DFT results

We ran r2SCAN+U on MnV₂O₆ in C2/m and found that its calculated least direct gap is 1.76 eV.
When TlC₃F in P-3m1 is calculated with r2SCAN+rVV10, the calculated band gap is 0.00 eV.